First-principles data

When atomic N adsorbed on α-quartz SiO2(0001) with 9.7 F per nm² (coverage 0.70 per nm², reacted: NO (with O from the surface, on Si)) is calculated with ωB97M-V//r²SCAN+rVV10 (remark: not checked against measurements; other products may be lower), the energy of reactive adsorption from the gas phase, negative for exothermic adsorption is -0.50 eV.
When Nb on Ta's site at the 1/2⟨111⟩ edge dislocation in Ta (space group Im-3m) (Burgers vector 1/2⟨111⟩, line along ⟨112⟩, glide plane (110), one defect per 8.0 Å of line) is calculated with DFT-PBEsol, the Nb nearest-neighbour distance in bulk is 2.83 Å and the Löwdin partial charge of Nb in bulk material is 0.05 e.
We ran hybrid DFT (HSE06) on interstitial Cl in amorphous In-Ga oxide (In:Ga = 1:2) (at a site where it rests at charge -1 as a chloride ion, with Cl bonded to In at 2.50 Å, In at 2.77 Å, Fermi level at the conduction band minimum, against ½Cl2) (remark: a learned potential made the glass; not checked against measurements; one site in one model; includes a lasting rearrangement of the glass) and found that its defect formation energy, q = -1 is -0.44 eV.
When the aqueous cleavage of the Ge-Si bond of GeH(SiH3)(OH)-SiH3 (a cluster model of SiGe) by OH⁻ with N(CH3)4⁺ (3 further explicit waters, etchant at 1 mol/L, its parts already together, direct path with no adduct) is calculated with PBE0-D3(BJ)/SMD//B3LYP-D4 (remark: this method missed its lab check), the reactant-complex free energy at 25 °C, referenced to the free reactants is 0.2 kJ/mol, the ΔG(TS1) vs. separated reactants (Ge-O forms, Ge-Si breaks, 25 °C) is 86.5 kJ/mol, the Gibbs free energy of the intermediate (bond cleaved, new group on the central atom) relative to the separated reactants at 25 °C is 68.8 kJ/mol, the Gibbs free energy of the second transition state (H transfer) relative to the separated reactants at 25 °C is 79.4 kJ/mol and the free energy of the product complex with respect to the isolated reactants at 25 °C is 6.1 kJ/mol.
When CH2OH adsorbed on the Rh(211) surface precovered with 5.6 × 10^14 Cl atoms/cm² (surface cell area 1.07 nm²) is calculated with RPBE//rev-vdW-DF2 (remark: the same calculation in rev-vdW-DF2 missed its lab check on clean surfaces), the formation energy E_f with respect to gaseous CH4, H2O and H2 is 1.96 eV and the ΔE_ads relative to the clean surface (positive = weaker adsorption) is 0.61 eV.
We ran hybrid DFT (HSE06) on H_O in a-InGeO (In:Ge = 5:1) (averaged over 7 sites, each with 4 In neighbours) (remark: a learned potential made the glass; not checked against measurements; in r2SCAN it would probably ionise first at some sites) and found that its lowest single-hop barrier from metal-bound H to hydroxyl, charge state +1 is 1.26 eV.
When an O atom (bonded to 3 Ga; 3.19 Å from the defect) at an O vacancy (charge 0; the missing O was bonded to 3 Ga; nearest metals Ga at 1.5 Å, Ga at 1.7 Å, Ga at 1.9 Å, Ga at 3.6 Å and Ga at 3.6 Å) in amorphous In-Ga oxide (In:Ga = 1:5) is calculated with DFT (r2SCAN) (remark: not checked against measurements; a learned potential made the glass; with the core hole its sign may differ), the O 1s BE shift (initial state only) vs. mean O BE of the defect-free film is 0.42 eV and the initial-state contribution to the O 1s binding energy shift, referenced to the same atom with no defect present is -0.26 eV.
When the reaction Ru(tmm)(CO)3* → Ru(CO)3* + tmm* on Ru(10-15) precovered with 2.4 tmm per nm² (1.69 nm² cell, tmm: trimethylenemethane) is calculated with RPBE//rev-vdW-DF2 (remark: the barrier may be far too high, as the path may not begin at the reactant's lowest pose; the clean surface's value is doubtful), the change in transition-state energy from the clean surface, with both energies relative to the gas is 3.67 eV.
When interstitial C in bixbyite In2O3 (space group Ia-3) (charge +4) is calculated with PBEsol (partly with r²SCAN force constants) + T-matrix (remark: not checked against measurements; the defect's scattering is probably a little low; a charged defect's resonance can depend on the cell's size), the f_res,min from the phonon scattering phase shifts, sharp or broad resonance is 2.0 THz.
We ran HSE06 ΔSCF on r²SCAN geometries on an O atom (of a hydroxyl; neighbours Ga at 1.88 Å (which has 4 O), Zn at 1.94 Å (4 O); H at 0.981 Å; 0.98 Å from the defect) at interstitial H (charge +1; as a hydroxyl; nearest metals Zn at 2.3 Å, Zn at 2.3 Å, Ga at 2.4 Å, Zn at 2.5 Å and Ga at 3.0 Å) in amorphous Ga-Zn oxide (Ga:Zn = 1:1) (remark: a learned potential made the glass; without the cell's charged background, about 0.2 eV higher per unit of positive charge) and found that its O 1s core-level binding energy shift relative to the O average in the defect-free film is 1.69 eV.
We ran DD-r²SCAN + one-dimensional multiphonon theory with HSE06 coupling on bismuth at the aluminum position in α-Al2O3 (space group R-3c, rhombohedral) (spin magnetic moments of 0 and 1 μB in charge states 0 and -1, respectively) (remark: from an extrapolated curve; depends on where the coupling is taken; such values missed their lab check badly, and real capture can be far faster) and found that its electron-capture cross section of the 0 charge state at 300 K, direct multiphonon process is 1e-17 cm².
When an O atom (bonded to 1 H at 1.01 Å, 1 Al at 1.88 Å and 2 Hf at 2.33 to 2.47 Å; bonded to the added H; 1.1 Å into the amorphous HfO2 from the interface) at interstitial H (charge +1; 0.7 Å into the amorphous HfO2 from the interface) in a stack of a-HfO2 on a-Al2O3 is calculated with PBEsol ΔSCF on HSE06 geometries (remark: atoms' shifts narrowly missed their lab check; one small model of the interface; includes a wider rearrangement of the stack), the O 1s binding energy shift with respect to the same atom without the defect is 1.40 eV, the initial-state contribution to the O 1s core-level shift relative to the same atom without the defect is 0.88 eV and the final-state contribution to the O 1s core-level shift relative to the same atom without the defect is 0.52 eV.
We ran r²SCAN ΔSCF on HSE06 geometries on a Ga atom (bonded to 4 O at 1.82 to 1.90 Å; 3.4 Å from the defect's centre; 1.2 Å into the amorphous InGaZnO4 from the interface) at an O vacancy with added H (charge +3; 0.4 Å into the amorphous InGaZnO4 from the interface) in a stack of a-Al2O3 on a-InGaZnO4 (remark: atoms' shifts narrowly missed their lab check; one small model of the interface; includes a wider rearrangement of the stack; an unsure alignment; atoms move off their sites; the passivant doesn't stay bonded at the defect) and found that its Ga 2p binding energy shift with respect to the same atom without the defect is 0.73 eV.
When an O atom (bonded to 2 In and 1 Zn; 3.06 Å from the defect) at an O vacancy holding two H (charge +2; as one H on metal and a hydroxyl; the missing O was bonded to 3 In and 1 Zn; nearest metals Zn at 1.9 Å, In at 2.1 Å, In at 2.2 Å, Ga at 3.7 Å and In at 3.8 Å) in amorphous 2:1:2 indium-gallium-zinc oxide is calculated with DFT (r2SCAN) (remark: such values missed their lab check; a learned potential made the glass), the C_Q(¹⁷O) is 3.95 MHz and the electric field gradient asymmetry parameter is 0.56.
We ran DFT (r2SCAN) on arsenic at the tellurium position paired with chlorine at the tellurium position in CdTe (ground-state configuration in each charge state) (remark: not checked against measurements) and found that its defect relaxation volume for q = 0 is -15.8 Å3, its (dE_f/dε_∥)_min over orientations, (001) biaxial strain, tension positive, q = 0 is 26 meV/%, its max. slope of formation energy vs. (001) biaxial tensile strain across orientational variants of the defect, charge 0 is 26 meV/%, its strain sensitivity of the defect formation energy under [110] uniaxial tensile stress, signed minimum over orientations (q = 0) is 5 meV/% and its dE_f/dε for uniaxial stress ∥ [110] (ε > 0 in tension, q = 0, max. over orientations) is 20 meV/%.
We ran RPBE on r²SCAN geometries on aluminum on a lattice site in cubic Au (space group Fm-3m, cubic) (remark: not checked against measurements) and found that its solution energy of Al relative to bulk Al is -0.75 eV.
When the reaction Ga(CH3)3(g) + NH2* → NH(Ga(CH3)2)* + CH4(g) (exchange with a surface group; the two bonds swap partners) at a surface In atom on InN(0001) with H background coverage around the reaction site (θ(H) = 3/4, H adsorbed on a neighbouring In atom, in-plane cell area 1.30 nm²) is calculated with rev-vdW-DF2//r²SCAN+rVV10 (remark: not checked against measurements; other bonds change too; the surface rearranged as it relaxed), the activation barrier from the start of the path is 1.99 eV, the apparent activation energy (TS relative to the separated reactants) is 0.61 eV and the E_a,rev (from adsorbed products) is 1.32 eV.
We ran HISS on interstitial oxygen near the interface of an Al2O3 layer on Ga-terminated GaAs(001) (2.4 Å into the GaAs from interface 2, the lower cation-terminated (001) face of GaAs against Al2O3, bonded to 1 As + 1 Ga at charge 0, bonded to 4 Ga at charge -2, Fermi level at the VBM of GaAs, against O2 molecules) (remark: one site in one model; not checked against measurements) and found that its formation energy (q = 0) is -1.58 eV.
We ran DFT (r2SCAN) on carbon at the arsenic position paired with tellurium at the arsenic position in AlAs (ground-state configuration in each charge state) (remark: not checked against measurements) and found that its defect relaxation volume for q = 0 is -18.0 Å3, its (dE_f/dε_∥)_min over orientations, (001) biaxial strain, tension positive, q = 0 is 80 meV/%, its max. slope of formation energy vs. (001) biaxial tensile strain across orientational variants of the defect, charge 0 is 94 meV/%, its strain sensitivity of the defect formation energy under [110] uniaxial tensile stress, signed minimum over orientations (q = 0) is 32 meV/% and its dE_f/dε for uniaxial stress ∥ [110] (ε > 0 in tension, q = 0, max. over orientations) is 47 meV/%.
We ran DFT (r2SCAN) on an ordered alloy with Y on 1 of 4 Al sites in AlN (space group P63mc) (wurtzite structure, neutral Al3YN4 cell of symmetry P3m1, Y fills whole (0001) planes, in shear on (10-10) along [-12-10], other stresses relaxed) (remark: the cell distorts with no load, and only one orientation of that was followed; a plane has slipped, so the cell is no longer wurtzite) and found that its d(Al–N) of the most stretched bond at shear strain γ = 0% is 1.977 Å, its d(Al–N) of the most stretched bond at shear strain γ = 1.4% is 1.985 Å, its d(Al–N) of the most stretched bond at shear strain γ = 3.5% is 1.996 Å, its d(Al–N) of the most stretched bond at shear strain γ = 7% is 2.014 Å, its d(Al–N) of the most stretched bond at shear strain γ = 10.5% is 2.030 Å and its d(Al–N) of the most stretched bond at shear strain γ = 14% is 2.044 Å.
When adsorbed Ir(acac)(CO)2 → adsorbed Ir(CO)2 + adsorbed acac on Ir(211) pre-covered by CH3 at 6.6 nm⁻² (1.82 nm² cell, acac: acetylacetonate) is calculated with RPBE//rev-vdW-DF2, the E_TS − E(gas-phase reactant) is 2.44 eV and the change in transition-state energy from the clean surface, with both energies relative to the gas is 4.49 eV.
We ran PBE0-D3(BJ)//ωB97X-D3(BJ) on the gas-phase insertion Mo((CH3)3CN)2Cl2 + SiF2 → Mo((CH3)3CN)2(SiClF2)Cl (remark: the same calculation in ωB97M-V missed its lab check on transition metals' reaction enthalpies) and found that its heat of reaction ΔH at 298 K is -163.5 kJ/mol.
We ran DFT-PBEsol on the band of the bend of NH bonded to two Si (2 modes per cell) at the reacting site before the step Mo(CO)6 → Mo(CO)5* + CO on β-Si3N4(0001) with 6.0 NH2 and 6.0 NH per nm² (1.5 nm² cell) (remark: not checked against measurements; rough, from few k-points) and found that its I_IR per cell (in-plane, x + y) is 440 km/mol.
When O_i near the Al2O3/GaN(0001) interface (3.2 Å into the GaN from interface 1, the Ga face, (0001), of GaN against Al2O3, bonded to 4 Ga at charge +2, bonded to 2 Ga + 1 N at charge 0) is calculated with hybrid DFT (HSE06) (remark: one site in one model; includes a wider rearrangement of the stack; the defect moves or rebonds away from this site; this method missed its lab check), the thermodynamic charge transition level ε(+2/0) referenced to the GaN valence band maximum is 1.19 eV, the conduction band minimum of GaN minus the (+2/0) charge transition level is 2.02 eV, the (+2/0) charge transition level above the VBM of amorphous Al2O3 is 1.58 eV and the E_C − E_t (+2/0, a-Al2O3) is 3.85 eV.